Calculated properties

compound, space group, system, method, result
K₂O₄U, "I4/mmm, No. 139", Nb(U), r2SCAN with HSE06 band edges, "spectral width of the emission at T = 300 K (e⁻ capture, initial q = 0) 0.68 eV"
Ga₀.₃₆₉Al₀.₆₃₁P, "F4̄3m, No. 216", randomly substituted solid solution, DFT (r2SCAN), ⟨d_NN(Al–P)⟩ 2.37 Å; ⟨d_NN(Ga–P)⟩ 2.37 Å